At the PBE+D4 level, InAlN2(11-20) (#156) (5.0-Å-thick slab) shows an EA of 4.4 eV.
At the r2SCAN level, In2GaAsSb2(11-20) (#156) (6.6-Å-thick slab) shows an EA of 4.4 eV.
According to PBE0@PBE, wurtzite zinc telluride(10-10) (7.5-Å-thick slab) has an EA of 2.9 eV. As measured, ZnTe (cubic, F-43m) has an electron affinity of 3.53 eV (298 K).
At the PBE level, Zn5SSe3Te(010) (#44) (6.0-Å-thick slab) shows an EA of 3.3 eV.
According to vdW-DF-C09, a film with its surfaces parallel to the (100) planes of magnesium metasilicate (~12 Å thick, indexed on the ordered crystal's axes, outermost O replaced by S) has an EA of 3.4 eV.
According to SCAN, a 2D slab of Ga6Se5S (remark: doubtful) has an EA of 3.6 eV.
At the PBEsol level, In2Ga3As4Sb(010) (#8) (4.2-Å-thick slab) shows an EA of 3.7 eV.
At the r²SCAN+D3(BJ) level, a sheet of GaS (P-6m2) (1 layer) shows an EA of 3.7 eV.